[transition-state theory on HSE06-D3(BJ) on r2SCAN+rVV10 geometries] one S atom on a free-standing h-BN sheet, one layer thick, with a Stone–Wales bond-rotation defect, the relaxed defect's faces differ, one named the top side (remark: not checked against measurements; bonds of the sheet break open; new bonds form within the sheet; leaves out a step that changes one of the sheet's bonds; the atom heals the defect; only between two bound sites, not for getting free; rough, by a factor of ten or more; no tunnelling): log₁₀ of the TST rate in s⁻¹ for crossing the sheet, starting where a guest arriving from above lands, 25 °C = -13.3, log₁₀ of the TST rate in s⁻¹ for crossing the sheet, starting where a guest arriving from above lands, 400 °C = 1.0
[HSE06] diamond cubic Si [Fd-3m, no. 227], substitutional Zn impurity neighboring a substitutional Al impurity, most stable configuration of each charge state: formation energy relative to the unstrained crystal at -1.5% hydrostatic volume strain, charge -1, Fermi energy at the valence band edge = 76 meV, formation energy relative to the unstrained crystal at +1.5% hydrostatic volume strain, charge -1, Fermi energy at the valence band edge = -82 meV, change in defect formation energy at -2% biaxial strain in the (001) plane, most favorable orientation, charge state -1, Fermi level at the VBM = -58 meV, change in defect formation energy at +2% biaxial strain in the (001) plane, most favorable orientation, charge state -1, Fermi level at the VBM = -354 meV, ΔE_form (-1% strain, uniaxial stress ∥ [110], q = -1, EF at VBM, most stable orientation) = -111 meV, ΔE_form (+1% strain, uniaxial stress ∥ [110], q = -1, EF at VBM, most stable orientation) = -120 meV
[r2SCAN] zinc-blende GaP, Ga vacancy neighboring Te substituting for P, most stable configuration of each charge state (remark: the spin is unsure; not checked against measurements): lowest eigenvalue of the elastic dipole tensor in charge state 0 (positive for lattice expansion) = 0.4 eV, P2 (q = 0), elastic dipole tensor eigenvalue with P1 ≤ P2 ≤ P3 (positive for expansion) = 0.4 eV, largest eigenvalue of the defect force-dipole tensor at charge 0 (positive when the defect expands the lattice) = 3.4 eV
[harmonic transition-state theory on r2SCAN+rVV10//rev-vdW-DF2] reaction Rh(EtCp)(cod)* → Rh(cyclo[C(CHCH3)CHCHCHCH])(cod)* + H* on Rh(111) precovered with 5.7 CO per nm², 1.57 nm² cell, cod: 1,5-cyclooctadiene (remark: the same calculation in rev-vdW-DF2 missed its lab check on clean surfaces' barriers; any barrier to entering the layer is left out; the slab's lower magnetic state isn't used; may be too fast, as any rise to the separated fragments isn't counted): log₁₀ of the reaction probability per gas-surface collision at 300 °C, without blocking by the layer = 0.0
[LAK with a full core hole on r2SCAN geometries] amorphous Ga-Zn oxide (Ga:Zn = 1:5), O atom (neighbours Zn at 1.87 Å (which has 3 O), Zn at 1.89 Å (4 O), Zn at 1.89 Å (4 O), Zn at 2.20 Å (5 O); 3.66 Å from the defect) at an O vacancy (charge +2; the missing O was bonded to 4 Zn; nearest metals Zn at 2.3 Å, Zn at 2.4 Å, Zn at 2.6 Å, Zn at 3.3 Å and Zn at 3.4 Å), 1 eV broadening, energy scale calibrated to ZnO's measured peak (remark: such values missed their lab check; a learned potential made the glass): O K-edge XANES onset energy at σ = 0.25 Mb = 531.74 eV, spectral centroid Ec of the oxygen K-edge absorption in the range 528 to 548 eV = 538.71 eV, oxygen K-edge absorption peak energy (1st of 4 peaks) = 533.8 eV, absorption peak position E_peak at the O K edge (peak 2 of 4) = 537.0 eV, O K-edge absorption peak energy (3rd of 4 peaks) = 541.3 eV, position of the 4th of 4 absorption peaks at the O K edge = 545.3 eV
[r2SCAN+rVV10] a shorted capacitor of polar (Pca21) ZrO2 (001) between O-ended RuO2(100) electrodes, 8 cation planes thick, rutile RuO2 strained to fit the film, abrupt single-domain model, polarization counted from cubic fluorite, polarized from bottom to top, with one O moved from the film's outermost layer into the electrode at the top interface, one per 80 Å², neutral cell, planes counted from the interface that the polarization points away from (remark: not checked against measurements; an electrode reconstructed; the film's middle turned into the tetragonal phase): out-of-plane polar displacement of cations relative to anions in cation layer 2 = -0.04 Å, out-of-plane polar displacement of cations relative to anions in cation layer 3 = -0.01 Å, out-of-plane polar displacement of cations relative to anions in cation layer 4 = -0.01 Å, out-of-plane polar displacement of cations relative to anions in cation layer 5 = -0.01 Å, out-of-plane polar displacement of cations relative to anions in cation layer 6 = -0.02 Å, out-of-plane polar displacement of cations relative to anions in cation layer 7 = 0.03 Å
[RPBE ΔSCF on r2SCAN+rVV10 geometries] 0.5 ML O(3-fold hollow)/W(110)-(2×1), O atom (bonded to 3 W of the surface; one of 2 alike) of reacted RuO4 (split into O2Ru (on W) and 2 × O (on W)), adsorbed at a surface density of 0.88 × 10¹⁴ per cm² (remark: not checked against measurements; other products may be lower): O 1s binding energy shift relative to O bonded to Ru in gas-phase RuO4 (work function of the adsorbate-free surface added) = -4.00 eV
[harmonic transition-state theory on r2SCAN+rVV10//rev-vdW-DF2] the reaction CH3CHCH2* → CH2CHCH2* + H* on Ir(211) precovered with 7.3 CO per nm², 1.09 nm² cell (remark: the same calculation in rev-vdW-DF2 missed its lab check on clean surfaces' barriers; the layer has a lower arrangement that the search missed; the barrier may be too high, as the path starts above the reactants' lowest state; the layer rearranges into a higher form than its reference, and a lower one may exist; any barrier to entering the layer is left out): log₁₀ of the reaction probability per gas-surface collision at 300 °C, without blocking by the layer = 0.0